ordered Si₀.₅Sn₀.₅ [Pmm2], Oᵢ⁰, 24-atom simulation cell, Si-rich chemical potentials by PBEsol -> formation enthalpy -3.34 eV
Ba₂Pd₄Zn₃Ga [P-4m2], Ga(Zn)⁰ (4-fold site), 30-atom supercell, referenced to the pure elements by r²SCAN+SOC (remark: doubtful: it includes the strain energy of another functional's geometry) -> formation enthalpy -0.26 eV
MgHg₂Te₃ [Cmc2₁] by HISS -> calculated direct gap E_g,dir 1.390 eV, harmonic average of the effective mass of holes over crystal directions 0.257 m₀
Ta₂Cr [I4/mmm] by OFR2 -> density of states N(E) averaged over approximately E_F ± 0.4 eV 1.121 states/eV per atom